Calculated properties

r2SCAN run on orthorhombic FeCrO2F2 in Pmm2 finished: average spin moment per Fe atom including induced moments = 4.81 μB, average spin moment per Cr atom including induced moments = 2.92 μB
r2SCAN run on tetragonal Fe4Pd5Ag in P4/mmm finished: real part of the dielectric function at 633 nm = -6.6, ε2 at 633 nm = 21
HSE06 run on Ba3PN in P63/mmc finished: calculated bandgap energy = 1.5 eV
r2SCAN run on monoclinic K2MgPt2O6 in C2/m finished: mean Bader atomic volume of potassium = 18.0 Å^3, mean Bader atomic volume of magnesium = 4.7 Å^3, mean Bader atomic volume of platinum = 13.2 Å^3, mean Bader atomic volume of oxygen = 13.5 Å^3
r²SCAN with spin–orbit coupling run on tetragonal NaLiGa2Se4 in I-4 finished: magnitude of the valence-band spin splitting = 4 meV, valence-band spin-splitting constant = 0.15 eV Å, spin-splitting energy ΔE (CB) = 0.00 meV
r2SCAN run on SrRh2Cu4 in I4/mmm finished: ωp = 4.23 eV, square root of the mean-square Fermi velocity = 4.62 ×10⁵ m/s, ρ0 × λ = 13.4 ×10⁻¹⁶ Ω m², minimum unscreened plasma frequency = 4.08 eV, maximum plasma frequency = 4.51 eV, product of bulk resistivity and mean free path (ρ0λ) along the optimal axis = 12.0 ×10⁻¹⁶ Ω m²
r²SCAN+U shifted to the HSE06 gap run on Na3Fe(SO4)3 in R-3 finished: direct absorption edge (α = 1 μm⁻¹) = 3.77 eV, calculated energy difference ΔE (absorption onset minus band gap) = 0.25 eV, direct absorption edge (α = 10 μm⁻¹) = 4.06 eV, absorption coefficient at 589 nm from direct transitions = 0.00 per μm, theoretical maximum power conversion efficiency of a 0.5 μm thick solar cell from direct absorption = 0.4 %
r²SCAN+rVV10 shifted to the HSE06 gap run on monoclinic CsRbMoSeS2 in C2/m finished: calculated energy difference ΔE (absorption onset minus band gap) = 0.04 eV, direct absorption edge (α = 10 μm⁻¹) = 1.43 eV, absorption coefficient at 589 nm from direct transitions = 2.5 per μm, theoretical maximum power conversion efficiency of a 0.5 μm thick solar cell from direct absorption = 28.8 %
r2SCAN run on tetragonal Ba2Cu4SnSb3 in P-4m2 finished: average interband contribution to Im(ε) in the 800–2500 nm range = 24
r2SCAN run on La6Mg23Ir in Fm-3m finished: NN La–Ir separation = 2.89 angstrom, distance between nearest magnesium atoms = 3.00 angstrom
r²SCAN+rVV10 run on La2HgI6 in P-31m finished: electron DOS effective mass = 11 m_0, effective DOS Nc (T = 300 K) = 9.1e+20 cm^-3, energy separation to the next conduction band = 0.00 eV, effective mass of a hole (m*h) = 0.81 m_0, valence-band density-of-states effective mass = 0.77 m_0, 300 K effective density of valence-band states NV = 1.7e+19 cm^-3
r2SCAN run on cubic Na3AgIn2 in Fd-3m finished: σ_abs/V for a small spherical nanoparticle in water at λ = 400–700 nm = 23 μm²/μm³, σ_abs/V for a small spherical nanoparticle in water at λ = 700–1350 nm = 4.9 μm²/μm³
r2SCAN run on orthorhombic Ta4NbMo3 in Pmmm finished: CIE L* = 76, redness (a*) = 3, b* (CIELAB color) = 0.00, C*ab = 3
r²SCAN+rVV10 run on rhombohedral Ag2ZrCl6 in R-3 finished: effective mass of electrons in the (001) plane = 1.9 m_0, electron effective mass along the c axis = 6.8 m_0
r2SCAN run on monoclinic BaNi2Ge2 in C2/m finished: energy width ΔE of the hyperbolic window = 0.00 eV, average interband contribution to Im(ε) in the 800–2500 nm range = 22
r2SCAN run on monoclinic Li4GeIrO6 in C2 finished: separation of the two highest valence bands in the VBM spin channel = 0.23 eV